Calculations on Sc₃Al₂InN₆ [Cm] with vdW-DF-cx yield a calculated band gap of 1.09 eV.

When undoped S (Fddd) is measured, the band gap is 2.5 eV. With HSE06@PBE, we obtain for Bi at a substitutional site in S [P3₂21] (sublattice concentration 1/27) (remark: doubtful) a calculated width of the largest electronic gap close to E_F of 1.415 eV.

Calculations on neutral Ar at an interstitial site in ZnCd₂Hg₃S₃Te₃ [Cm] (periodic cell with 36 atoms) with r2SCAN yield a max. displacement of host atoms of 1.116 angstrom.

With MACE-MPA-0 (machine-learned potential), we obtain for KAgIn₂Se₄ [I4̄] (remark: doubtful: the cell and its end members may not have kept one structure) an AgInSe₂–KInSe₂ mixing energy (I4̄2d endmembers as reference) of 49.16 meV/atom.

Calculations on the (100) surface of TiVO₄ [P4̄2₁m] (6.9-Å-thick slab) with PBE yield a net magnetic moment μ of 0.17 Bohr magnetons per atom.

With PBEsol, we obtain for the (010) surface of Fe₄Ni [Fmmm] (5.9-Å-thick slab) a net magnetic moment μ of 2.22 Bohr magnetons per atom.

With PET-OMat-S+D3(BJ) (machine-learned potential), we obtain for an atomically thin sheet of HfZrS₄ [C2/m] (3 layers thick) an energy of cleavage of 0.44 J m-2.

Experiment gives In2O3 (R-3c) an optical gap of 3.7 eV (corundum (α)). Calculations on corundum-type In2O3 [R-3c] with GW (G0W0 from PBE) yield a calculated band gap of 2.04 eV.